First-principles data

Within rev-vdW-DF2, monoclinic W$_2$TiS$_5$Te [Cm] ((001) plane strained biaxially by +1%, remaining dimensions unchanged) is found to have a strain energy E$_s$ of 1.752 meV atom⁻¹ and a half-trace of the in-plane stress tensor (compression negative) of 1.369 GPa.
Within HSE06, orthorhombic Ag$_2$HgSiS$_4$ [Pmn2$_1$] is found to have a cell volume per atom of 23 Å³/atom.
Sr3Ca3SeTeS4 [C2, monoclinic] was studied in BEEF-vdW, where its E$_{form}$ equals -2.1 eV atom⁻¹.
Y2MnPt3Si4 [P-4m2] was studied in PBEsol, where its frequency of the lowest Γ-point optical mode (negative values denote imaginary frequencies) equals 73.05 1/cm.
rhombohedral BaAg$_2$Ga [R-3m] was studied in vdW-DF-C09 (remark: without LO-TO splitting), where its top zone-centre optical mode equals 165 1/cm.
cubic TiAu$_3$ [Pm-3m] was studied in HSE06, where its calculated energy band gap equals 0.0 eV.
Y6O6TeS2 [P-31m] (on the lattice of Sm6O6TeS2) was studied in PBEsol, where its electron effective mass equals 0.51 m0.
trigonal InGeTe$_3$ [P-31m] (biaxially strained by +1% in the (0001) plane) was studied in N12-SX, where its calculated energy band gap equals 1.0 eV.
Within AM05, tetragonal LaPtGe$_2$Si [I4mm] is found to have a cell volume per atom of 19 Å³/atom.
orthorhombic Ca$_2$ZrSnO$_6$ [Pmm2] was studied in HSE06, where its calculated energy band gap equals 4.9 eV.
Within PET-OMat-S (machine-learned potential), BaSrCl4 [P4/mmm] is found to have a cell volume per atom of 32 Å³/atom.
Within WC, tetragonal HfRhIn$_5$ [P4/mmm] is found to have a density of states within about 0.2 eV of the Fermi energy of 0.417 states/eV per atom.
YCuS2 [C2/m] was studied in PBEsol, where its calculated lowest direct bandgap equals 1.332 eV.
Within PBEsol, orthorhombic V$_3$Cr$_4$Si [Pmmm] is found to have a density of states within about 0.2 eV of the Fermi energy of 0.975 states/eV per atom.
Within HSE06, orthorhombic ZrAu$_3$ [Pmmn] (biaxially strained by +3% in the (010) plane) is found to have a density of states within about 0.2 eV of the Fermi energy of 0.416 states/eV per atom, a strain energy E$_s$ of 20.11 meV atom⁻¹ and a half-trace of the in-plane stress tensor (compression negative) of 5.748 GPa.
Mo2TiSiC4 [P3m1] was studied in PBEsol (remark: without LO-TO splitting), where its top zone-centre optical mode equals 727 1/cm.
fluorite-type SiO2 [Fm-3m] was studied in PBEsol+D3(BJ), where its calculated energy band gap equals 1.9 eV. In the lab, SiO2 (amorphous) shows a band gap of 8.9 eV (approximate).
monoclinic La$_4$AlSbSe$_2$ [P2/m] was studied in PBEsol, where its density of states within about 0.2 eV of the Fermi energy equals 0.508 states/eV per atom, its modulus of rigidity (Hill average) equals 27.71 GPa, its E$_{Hill}$ equals 72.26 GPa, its Poisson's ratio (Voigt–Reuss–Hill average) equals 0.304, its aggregate compressional wave velocity V$_P$ equals 4.055 km s⁻¹ and its v$_t$ (polycrystal) equals 2.153 km s⁻¹.
Within HSE06, rhombohedral Cd$_5$Hg$_2$Te$_7$ [R3m] is found to have a calculated density of 6.232 g/cm³, an average nearest-neighbor distance ⟨d$_{NN}$⟩ of 2.841 Å, a length of lattice vector a of 4.642 Å, a lattice parameter c of 79.53 Å and a mean Te-site bond distance (CN = 4) of 2.842 Å.
Within BEEF-vdW, trigonal Cd$_3$Hg$_2$Zn$_3$S$_8$ [P3m1] (remark: doubtful: it includes the strain energy of another functional's geometry) is found to have an E$_{form}$ of -0.6 eV atom⁻¹.
orthorhombic Ta$_2$NbIr$_3$Ga$_3$ [Amm2] was studied in TM (remark: doubtful: it includes the strain energy of another functional's geometry), where its E$_{form}$ equals -0.6 eV atom⁻¹.
Within HSE06, orthorhombic In$_5$As$_3$S$_3$ [Pmm2] is found to have a calculated energy band gap of 1.1 eV.
orthorhombic FeAl$_5$Cd [Ama2] was studied in LDA, where its calculated energy band gap equals 0.0 eV.
monoclinic Al$_5$N$_3$As$_2$ [C2] was studied in PBEsol, where its cell volume per atom equals 14 Å³/atom.
monoclinic Li$_2$CoCrO$_4$ [C2/m] (+1.5% uniaxial strain parallel to [001]) was studied in PBEsol, where its distance from oxygen to the furthest atom in its first coordination sphere equals 2.191 Å and its average transverse strain equals -0.371 %.
Within PET-OMat-S+D3(BJ) (machine-learned potential), orthorhombic Na$_2$SiSe$_3$ [Cmc2$_1$] (biaxially strained by +0.5% in the (001) plane) is found to have a strain energy E$_s$ of 0.264 meV atom⁻¹ and a half-trace of the in-plane stress tensor (compression negative) of 0.312 GPa.
rhombohedral ordered GeS$_{0.25}$Te$_{0.75}$ [R3m] (biaxially strained by -0.5% in the (0001) plane) was studied in HSE06, where its length of lattice vector a equals 8.156 Å, its lattice parameter c equals 10.95 Å, its calculated density equals 5.568 g/cm³, its average nearest-neighbor distance ⟨d$_{NN}$⟩ equals 2.620 Å, its minimum distance from Ge to its nearest neighbors equals 2.455 Å and its distance from germanium to the furthest atom in its first coordination sphere equals 3.199 Å.
Within PET-OMat-S (machine-learned potential), tetragonal Co$_3$Pt$_5$ [P4/mmm] is found to have an E$_{form}$ of -0.1 eV atom⁻¹.
AlPSe [P21/m] was studied in HSE06+D3, where its B$_0$ equals 19 GPa.
Within HSEsol, tetragonal Sc$_5$Ag$_4$Zn [P4/mmm] is found to have a cell volume per atom of 19 Å³/atom.
monoclinic CoPtSe$_4$ [P2/c] was studied in r²SCAN, where its density of states within about 0.4 eV of the Fermi energy equals 0.349 states/eV per atom.
Within PBEsol, monoclinic Ni$_2$AgCu$_5$ [C2/m] (biaxially strained by +1% in the (010) plane) is found to have a distance from copper to the furthest atom in its first coordination sphere of 2.693 Å and an out-of-plane strain ε$_⊥$ for the (010) orientation of -0.840 %.